DFT results

| formula | symmetry | system | theory | remark | result | measured |
|---|---|---|---|---|---|---|
| W2Mo | Fmmm | - | PET-OMat-S (machine-learned potential) | - | volume 16.0 Å³ per atom | - |
| W2MoSi6 | C222 | +2.25% shear strain between [100] and [001] | DFT-PBE | - | energy relative to the unstrained cell 3.013 meV/atom; shear stress 3.157 GPa | - |
| TaMnPb2Si2 | C2/m | - | DFT-PBE | doubtful: it includes the strain energy of another functional's geometry | energy of formation 0.38 eV per atom | - |
| MgSn3O4 | Cm | +2.4% uniaxial strain along [001], other dimensions held | PBE+D3(BJ) | - | lowest optical phonon at the zone centre (negative if imaginary) 26.74 cm⁻¹ | - |
| W3MoO12 | I4mm | -3% biaxial strain in the (001) plane | DFT-PBEsol | doubtful: the gap is so narrow that the bands may be inverted | mean electron mass 0.23 electron masses | - |
| Zn2SSe | P-4m2 | +1.6% biaxial strain in the (110) plane | revPBE+D3 | without LO-TO splitting | top optical phonon 302 cm⁻¹ | - |
| In3GaS6 | R3 | - | PBE+D3(BJ) | - | energy of formation -0.65 eV per atom | - |
| Bi2Te3-type In2Te3 | R-3m | - | DFT (r2SCAN) | - | computed band gap 0.00 eV | In2Te3 (sphalerite, high-temperature, F-43m): band gap = 1.0 eV (298 K, approximate) |